DFT results

- Nb-Mo compound NbMo<sub>2</sub> (I4/mmm), (110) slab, film 6.7 angstroms in thickness: SevenNet-l3i5 (machine-learned potential) surface formation energy 2.21 J/m2
- Ti-Co compound TiCo (Pnma), (100) slab, film 10.4 angstroms in thickness: DFT (PBEsol) surface formation energy 2.53 J/m2
- Ru-Co compound Ru<sub>7</sub>Co (P-6m2), (11-20) slab, film 6.7 angstroms in thickness: hybrid DFT (HSE06) (remark: doubtful: it includes the strain energy of another functional's geometry) surface formation energy 3.11 J/m2
- Ni-Cu-Sn compound Ni<sub>3</sub>CuSn<sub>3</sub> (Cm), (010) slab, film 4.0 angstroms in thickness: r2SCAN+rVV10 surface formation energy 1.32 J/m2
- Ti<sub>6</sub>GaN (titanium gallium nitride) (R-3), (11-20) slab, film 11.5 angstroms in thickness: DFT (PBEsol) surface formation energy 2.31 J/m2
- L12 Pt<sub>3</sub>Ti(311) surface (Pm-3m), film 5.9 angstroms in thickness: hybrid DFT (HSE06) (remark: doubtful: it includes the strain energy of another functional's geometry) surface formation energy 2.35 J/m2
- CaY<sub>2</sub>O<sub>2</sub> (calcium yttrium oxide) (I4/mmm), (100) slab, film 3.9 angstroms in thickness: DFT (PBEsol) surface formation energy 0.78 J/m2
- Nb-W-Mo compound Nb<sub>2</sub>W<sub>4</sub>Mo<sub>3</sub> (P-3m1), (10-10) slab, film 7.8 angstroms in thickness: DFT (PBEsol) surface formation energy 3.46 J/m2
- BaSr<sub>2</sub>Sc<sub>2</sub>O<sub>6</sub> (barium strontium scandium oxide) (I4/mmm), (101) slab, film 12.0 angstroms in thickness: DFT (PBEsol) surface formation energy 0.69 J/m2
- ordered Cs<sub>0.5</sub>Rb<sub>0.5</sub>CdP(11-20) surface (P-3m1), film 4.4 angstroms in thickness: r2SCAN+D4+SOC surface formation energy 0.41 J/m2
- Ti3VC3 (Cmcm), (001) surface, 6.5 Å film: DFT (LDA) (remark: doubtful: it includes the strain energy of another functional's geometry) surface formation energy 2.16 J/m2
- La<sub>5</sub>YAs<sub>6</sub> (lanthanum yttrium arsenide) (C2/m), (010) slab, film 6.4 angstroms in thickness: PET-OMAD-S (machine-learned potential) surface formation energy 0.96 J/m2
- TiV<sub>2</sub>C<sub>2</sub> (titanium vanadium carbide) (R-3m), (11-20) slab, film 8.8 angstroms in thickness: r2SCAN+D3(BJ) surface formation energy 3.97 J/m2
- O<sub>2</sub>Te(100) surface (Ima2), film 10.4 angstroms in thickness: hybrid DFT (HSE06) (remark: doubtful: the cells may differ in a second way, such as a distortion that only some of them made, so their differences needn't come from the stated change) surface formation energy 0.38 J/m2
- Sr2MgPt2Sn3 (Cm), (010) surface, 6.6 Å film: vdW-DF3-opt1 (remark: doubtful: it includes the strain energy of another functional's geometry) surface formation energy 1.05 J/m2
- Ni<sub>6</sub>In<sub>2</sub>N (nickel indium nitride) (Fm-3m), (111) slab, film 17.3 angstroms in thickness: DFT (r2SCAN) surface formation energy 1.33 J/m2